Simulation summary

Compound & Space group & Case & Method & Remark & Effective mass of electrons [m0] & expt. \\
\hline
C12H8AgN5O3 & C2 & - & rVV10 & - & 2.65 & - \\
wurtzite CdSe & P63mc & +2.25% shear strain between [0001] and [11-20] & r2SCAN & - & 0.10 & unstrained CdSe (P63mc): electron mass = 0.13 m_e (mean value) \\
ullmannite-type BiIrS & - & -2.4% uniaxial strain along [001] & TASK & - & 0.40 & - \\
ordered In$_{0.4}$Ga$_{0.6}$P & Imm2, orthorhombic & +1.6% biaxial strain in the (100) plane & HSE06 & - & 0.10 & - \\
MgGaAlS3Se & Cm & - & r2SCAN & - & 0.33 & - \\
Pb$_{2}$Mg$_{2}$P$_{3}$As & C2, monoclinic & - & r2SCAN & - & 0.08 & - \\
MgCu$_{2}$GeS$_{2}$Te$_{2}$ & C2, monoclinic & - & r2SCAN & - & 0.15 & - \\
C2F3N & P21/c & at 1.5 GPa & r2SCAN+D3(BJ) & doubtful & 2.78 & - \\
RbLiCuAs & P21/m & +3% biaxial strain in the (001) plane & TASK & - & 0.35 & - \\
NbLu$_{2}$YO$_{7}$ & Cmcm, orthorhombic & - & r2SCAN & doubtful & 2.14 & - \\
ordered Al$_{2}$S$_{0.5}$Se$_{2.5}$ & C2/m, monoclinic & - & EV93 & - & 0.20 & - \\
NbSc$_{2}$LiO$_{6}$ & P2$_{1}$/c, monoclinic & - & HSE06 & - & 1.39 & - \\
AlInCu$_{2}$O$_{4}$ & P2/m, monoclinic & at 4.5 GPa & PBEsol & - & 0.58 & - \\
Al$_{4}$GaPAs$_{4}$ & R3m, rhombohedral & +2.25% shear strain between [1-100] and [11-20] & r2SCAN & - & 0.34 & - \\
Hg$_{4}$PbZnS$_{2}$Se$_{4}$ & Cm, monoclinic & - & r2SCAN & - & 0.26 & - \\
InSe & C2/m, monoclinic & -0.5% biaxial strain in the (100) plane & HSE06+D3 & - & 0.24 & unstrained InSe (phase not stated): electron mass = 0.143 m_e \\